Simulation summary

* anatase TiO2(101) without adsorbates, reaction SiH2Cl2 → SiH2Cl* + Cl* (dissociative adsorption), 1.16 nm² cell: rev-vdW-DF2//r2SCAN+rVV10 (remark: not checked against measurements) E_ads before reaction (negative = bound) -0.63 eV, ΔE from the isolated reactants to the product at the lowest-energy site found -1.30 eV
* InP (space group F-43m, No. 216), V_P defect at the 30° Shockley partial with P core, Burgers vector 1/6⟨112⟩, line along ⟨110⟩, glide plane (111), core structure: glide set, with its core atoms paired along the line, one defect per 16.7 Å of line: HSE06 on r2SCAN geometries (remark: not checked against measurements; includes the potential of a charged line, which depends on the cell) Fermi level above the bulk VBM at which the defect at the core changes between charge states +1 and -1 0.60 eV